- hafnium titanium oxide (HfTi<sub>3</sub>O<sub>8</sub>) (space group P-4m2): HSE06+D3(BJ)-ATM theoretical minimum direct energy gap 3.909 eV
- lanthanum lead tin oxide (La<sub>2</sub>PbSnO<sub>6</sub>) (space group R-3): MACE-MPA-0+D3(BJ) (machine-learned potential) (remark: without LO-TO splitting) ω<sub>max</sub>(Γ) 571 cm^-1
- CdZn5O6 (space group P3m1), +1% biaxial strain in the (0001) plane: HSE06@PBE theoretical band gap E<sub>g</sub> 1.73 eV
- SnK<sub>2</sub>GeCl<sub>6</sub> (space group Pm), under biaxial strain of -1.5% in the (100) plane: r2SCAN meta-GGA m<sub>e</sub>* 1.61 m_e
- intermetallic AgCuAuSn (space group F-43m): MACE-MPA-0 (machine-learned potential) (remark: without LO-TO splitting) ω<sub>max</sub>(Γ) 129 cm^-1
- CdHg4ZnS6 (space group Cm): DFT (PBEsol) (remark: doubtful: the gap is so narrow that the bands may be crossed or inverted) theoretical minimum direct energy gap 0.035 eV
- tantalum molybdenum nitride (Ta<sub>2</sub>MoN<sub>3</sub>) (space group P-6m2): DFT (PBEsol) bulk modulus B<sub>0</sub> 365 GPa
- Li2H2OS (space group Pm): SevenNet-l3i5+D3(BJ) (machine-learned potential) atomic volume 10.5 Å^3/atom
- Mg3ZnO4 (space group Cmmm): DFT (PBEsol) Hill-averaged shear modulus G<sub>H</sub> 105.8 GPa, E<sub>VRH</sub> 261.8 GPa, total-energy difference E − E_R-3m -2.74 meV atom⁻¹, Hill-averaged Poisson ratio 0.238, v<sub>L</sub> (polycrystal) 8.315 km s⁻¹
- intermetallic Li<sub>2</sub>PdAg (space group Fm-3m): DFT (PBE) (remark: without LO-TO splitting) ω<sub>max</sub>(Γ) 396 cm^-1
- AlBNAs (space group P3m1): SevenNet-0 (machine-learned potential) Hill-averaged shear modulus G<sub>H</sub> 48.63 GPa, E<sub>VRH</sub> 130.8 GPa, C11 203.2 GPa, C12 90.88 GPa, C13 102.9 GPa, C33 292.6 GPa
- TaSbO<sub>5</sub> (space group I4mm), 6 GPa: optB88-vdW theoretical band gap E<sub>g</sub> 1.98 eV
- Sn<sub>2</sub>CuGeO<sub>4</sub> (space group Cm): rev-vdW-DF2 mean distance d<sub>avg</sub> of the 2 nearest atoms from the Cu site 2.027 Å
- orthorhombic perovskite MgGeO<sub>3</sub>, under biaxial strain of +1% in the (001) plane: LAK m<sub>e</sub>* 0.39 m_e
- NaHSO<sub>4</sub> (space group P2<sub>1</sub>/c): MACE-MPA-0+D3(BJ) (machine-learned potential) E<sub>form</sub> -1.76 eV atom⁻¹; vs experiment: NaHSO4 (triclinic, P-1): formation enthalpy -269.2 kcal/mol, or -1.668 eV/atom
- mercury zinc chloride (HgZnCl<sub>4</sub>), two-dimensional structure, lattice fixed to that of HgZnBr<sub>4</sub>: DFT-LDA electron affinity 5.17 eV
- half-Heusler TaFeSb (space group F-43m): WC m<sub>e</sub>* 0.34 m_e
- Ru, under biaxial strain of +1.5% in the (0001) plane: DFT (PBEsol) lowest optical phonon frequency at Γ (imaginary shown as negative) 195.0 cm^-1
- tin hafnium oxide (SnHfO<sub>3</sub>) (space group R-3), under biaxial strain of -3% in the (0001) plane: optB88-vdW atomic volume 17.2 Å^3/atom
- SrHF (space group F-43m): DFT-LDA theoretical band gap E<sub>g</sub> 4.24 eV
- lithium tantalum niobium oxide (Li<sub>2</sub>TaNbO<sub>6</sub>) (space group Fm-3m): DFT (PBEsol) atomic volume 12.1 Å^3/atom
- yttrium aluminum oxide (YAlO<sub>3</sub>) (space group R-3c), under biaxial strain of +0.5% in the (0001) plane: DFT (PBEsol) lowest optical phonon frequency at Γ (imaginary shown as negative) 32.83 cm^-1
- tungsten carbide (WC) (space group P6<sub>3</sub>mc): DFT (PBEsol) electronic density of states near the Fermi level (within about 0.2 eV) 0.237 states/eV per atom, Fermi velocity averaged over the Fermi surface 3.657 10⁵ m/s
- yttrium scandium oxide (YScO<sub>3</sub>) (space group R-3c): DFT (PBE) theoretical band gap E<sub>g</sub> 3.82 eV; vs experiment: YScO3 (phase not stated): band gap 5.8 eV (film, co-sputtered on Ge)